Simulation summary

With r2SCAN+rVV10, we obtain for a Li$_{3}$Sb (110)/PbBr$_{2}$ (101) stack, lattice match 2 a work of separation of 0.755 J m-2, a minimum distance across the interface d$_{min}$ of 2.49 Å and an interface dipole of 0.318 eV.
With r2SCAN+rVV10 with HSE06 band edges, we obtain for a film of RhSi(100) on BaNiO₃(112̄0) (remark: this method failed a lab check: a barrier's change between two metals on one substrate) a barrier height Φ$_{Bn}$ of 0.437 eV and a barrier height Φ$_{Bp}$ of 2.76 eV.
With r2SCAN+rVV10, we obtain for a Mo$_{2}$C (101)/V$_{2}$O$_{5}$ (001) stack a minimum distance across the interface d$_{min}$ of 1.97 Å and an interface dipole of -3.21 eV.
Calculations on BeNi$_{3}$Ta$_{2}$ (space group P6$_{3}$/mmc, hexagonal) (partner: Al(111)) with r2SCAN+rVV10 yield a r2SCAN+rVV10 work of adhesion W$_{ad}$ with Al(111) of 4.26 J m-2.
With r²SCAN, we obtain for SnTi$_{6}$C$_{3}$ (space group P6$_{3}$/mmc, hexagonal) a mean atomic volume of 13.9 A^3/atom.
Calculations on MgCl$_{2}$ (0001) on top of Si (110) with r2SCAN+rVV10 with HSE06 band edges yield a VBO (MgCl$_{2}$ − Si) of -3.74 eV and a CBO (MgCl$_{2}$ − Si) of 2.14 eV.
Calculations on C2/c BiVO4(010) on Pca21 HfO2(100) with r2SCAN+rVV10 yield a work of separation of 2.35 J m-2, a minimum distance across the interface d$_{min}$ of 2.23 Å and an interface dipole of -0.199 eV.
With dielectric-dependent PBE0, we obtain for Al$_{0.8}$Si$_{0.2}$O$_{0.97}$N$_{0.42}$ on 4H-SiC (remark: a learned potential made the glass) a calculated energy gap of the insulator of 5.90 eV.